Task: estimate the DD-PBE0 on HSE06 geometries result for Ti incorporated on the B sublattice (TiB) in zincblende boron nitride (charge -1, spin 1, about Td symmetry, nucleus: N with 4 B at 1.53 to 1.57 Å, 4.0 Å from the atom with the most spin, mean of 12 alike).
Answer: ¹⁴N isotropic hyperfine coupling constant 1.14 MHz, ¹⁴N anisotropic hyperfine constant b (A∥ = a + 2b) 0.12 MHz, ¹⁴N quadrupole coupling constant e²qQ/h -0.56 MHz and spin-up minus spin-down electron count in the atom's Voronoi cell 0.003 electrons

Task: estimate the HSE06 hybrid DFT result for the Ga-C pair (GaAl–CN) in 2H-aluminium nitride (charge 0, spin 1/2, about C1 symmetry, nucleus: N with 4 Al at 1.89 to 1.91 Å, 3.11 Å from the atom with the most spin).
Answer: ¹⁴N isotropic hyperfine coupling constant 5.51 MHz, ¹⁴N anisotropic hyperfine constant b (A∥ = a + 2b) 2.76 MHz, ¹⁴N quadrupole coupling constant e²qQ/h 0.34 MHz, EFG asymmetry parameter η 0.32, spin-up minus spin-down electron count in the atom's Voronoi cell 0.049 electrons and s-orbital spin population in the atom's PAW sphere 0.003 electrons

Q: What does HSE06 hybrid DFT give for Li on Ga's site next to S on N's site in wurtzite GaN (space group P63mc) (charge +1, spin 1, about Cs symmetry, nucleus: N with 4 Ga at 1.94 to 1.96 Å, 3.0 Å from the atom with the most spin, mean of 2 alike)?
A: The ¹⁴N isotropic hyperfine coupling constant is 1.61 MHz, the ¹⁴N anisotropic hyperfine constant b (A∥ = a + 2b) is 1.23 MHz, the ¹⁴N quadrupole coupling constant e²qQ/h is 0.20 MHz, the EFG asymmetry parameter η is 0.56, the spin-up minus spin-down electron count in the atom's Voronoi cell is 0.043 electrons and the s-orbital spin population in the atom's PAW sphere is 0.002 electrons.